First-principles data

PET-OMat-S (machine-learned potential) predicts that LaBi₂Sb₂ in Cmcm, #63 has a volume of 30.8 Å³/atom.
GGA-PBEsol gives Ta₃W₃Mo in R3m, #160 a volume of 16.3 Å³/atom.
GGA-PBEsol gives RbSrCl₃ in Pnma, #62 a volume of 32.5 Å³/atom.
GGA-PBEsol gives LiYS2 in R-3m a volume of 19.6 Å³/atom.